Calculated properties

- SiO2 on the basal planes of 4H-SiC, O atom (bonded to 1 C at 1.39 Å and 1 Si at 1.64 Å with an angle of 104°; bonded to the added C; 2.0 Å into the amorphous SiO2 from the interface at the C face (000-1) of 4H-SiC) at interstitial C (charge -1; spin moment 1 μB; 1.8 Å into the amorphous SiO2 from the interface at the C face (000-1) of 4H-SiC) in a stack: PBEsol ΔSCF on HSE06 geometries (remark: atoms' shifts narrowly missed their lab check; one small model of the interface) O 1s ΔBE (initial-state part, ref. mean BE inside a-SiO2 without the defect) -0.09 eV, core-hole relaxation contribution to the O 1s chemical shift vs. the defect-free a-SiO2 interior average -0.89 eV
- β-Si3N4(0001) with surface group densities of 6.0 nm⁻² for NH2 and 6.0 nm⁻² for NH, etch step (*N)2(*NH)SnF + HF(g) + H2O(g) → (*N)2SnF2···*NH2 + H2O(g) (HF adding across the Sn-N back bond (to *NH), with H2O as the proton's relay; Sn in place of the reacting Si atom), 1.50 nm² cell: r2SCAN+rVV10 (remark: charges from the smooth valence density) atoms-in-molecules charge on the reacting tin atom in the transition structure 2.33 e, atoms-in-molecules charge on the reacting nitrogen atom in the transition structure -1.70 e, atoms-in-molecules charge on the reacting fluorine atom in the transition structure -0.79 e, atoms-in-molecules charge on the reacting oxygen atom in the transition structure -1.32 e
- β-Sn symmetric tilt GB (rotation axis [010], GB plane (103)): r²SCAN (remark: r2SCAN puts another bulk phase lower; may depend on the cell's size) r_max of interstitial sites (site centre to nearest nucleus) 2.78 Å
- a free-standing (001) film of 5 cation layers cut from α-PbO2-type (Pbcn) GeO2, indexed on a 4.3 × 5.3 × 4.8 Å cell, bare: r2SCAN+rVV10 (remark: not checked against measurements; the k-mesh can miss a band edge) ionization energy averaged over both surfaces 9.14 eV, electron affinity E_vac − E_C (avg. of both sides) 5.79 eV, computed band gap (counting any surface states) 3.4 eV
- monoclinic HfO2, Si_Hf–Si_Hf complex, charge 0, C1 symmetry, local vibrational mode: the highest of 2, mainly a stretch of O-Si: r²SCAN (remark: its lab check passed, but had no case like this) harmonic vibrational frequency 938 cm^-1, ω_harm (both defect Si atoms as ³⁰Si instead of ²⁸Si) 934 cm^-1, harmonic LVM frequency with one ¹⁶O located 1.65 Å from the defect Si replaced by ¹⁸O 900 cm^-1
- the gas-phase dissociation SiPhCl2⁺ → SiPhCl⁺ + Cl: ωB97M-V//ωB97X-D3(BJ) (remark: not checked against measurements) E_diss at 0 K 4.70 eV
- gas-phase reaction TaO(OMe)3 → TaO(OMe)2 + OMe: a collision-limit estimate on r2SCAN-D4//PBE0-D3(BJ) (remark: not checked against measurements) log10 of the upper limit to the high-pressure-limit rate constant (s⁻¹) at 200 °C -31.0, log10 of the upper limit to the high-pressure-limit rate constant (s⁻¹) at 300 °C -22.2, log10 of the upper limit to the high-pressure-limit rate constant (s⁻¹) at 400 °C -16.0
- methylated amorphous SiO2 (a model of SiOCH), with 2.8 Si-CH3 and 1.4 OH per nm², carrying the product of O-H* + Mo(NtBu)2(NMe2)2 → O-Mo(NtBu)2(NMe2)* + HNMe2, H2 adsorbed, 1.45 nm² cell, gas at 10 Pa: transition-state theory on ωB97M-V//r2SCAN+rVV10 (remark: not checked against measurements; one patch of a glass that a learned potential made; the reference surface relaxed to a lower form; the slab may have a lower form) log10 θ_mol,eq (fractional, non-reactive) at 250 °C -7.8